- Lu3 O6 Sm1 (space group Ia-3): HSE06 (remark: 4f levels left out) calculated band-gap energy 5.38 eV
- As1 Ge5 In5 P4 Si5 (space group Pmn21): DD-RSH-CAM with spin-orbit coupling calculated band-gap energy 1.22 eV
- K3 Mo1 O4 (space group Pnma): r2SCAN+U calculated band-gap energy 1.62 eV
- Tl4In8Sn3Te19 (space group C2): HSE06 calculated band-gap energy 1.01 eV
- Zr3SeS5 (space group Cm): r2SCAN+rVV10 calculated band-gap energy 0.68 eV
- Ba3 Be4 O17 Pb2 Ti4 (space group C2): HSE06 calculated band-gap energy 3.58 eV
- Al2 Hf1 Te4 (space group P63/mmc): HSE06 calculated band-gap energy 0.00 eV
- Yb2HfO4 (space group Pbam): HSE06 calculated band-gap energy 1.34 eV
- Cs2 Ge1 Mg1 Te4 (space group I-42m): HSE06 calculated band-gap energy 1.63 eV
- Ho1 Na1 S2 (space group R-3m): HSE06 (remark: 4f levels left out) calculated band-gap energy 3.17 eV
- indium selenide bromide (space group P21/c): HSE06+D3 calculated band-gap energy 2.69 eV
- H12 Ir1 Mg1 Na1 Y2 (space group R3m): r2SCANh calculated band-gap energy 3.40 eV
- Al1 B1 C1 Mg1 O6 (space group P2/c): HSE06 calculated band-gap energy 6.51 eV
- NdOF (space group Pnma), start: r²SCAN: GW (G0W0 from r2SCAN) (remark: 4f levels left out) calculated band-gap energy 7.39 eV
- As3 Cd1 Ga3 S2 Zn1 (space group Cm): HSEsol calculated band-gap energy 1.51 eV
- Cu1 Hg1 In1 Te3 (space group C2221): HSE06 calculated band-gap energy 0.65 eV